DFT results

## RbYSe2 (space group R-3m), (0001) surface
r²SCAN+rVV10 results
remark: may be polar
surface energy: 1.2 J/m2

## orthorhombic Rh16NbW7O48 (space group Fmmm, No. 69)
r²SCAN results
formation energy: -1.6 eV/atom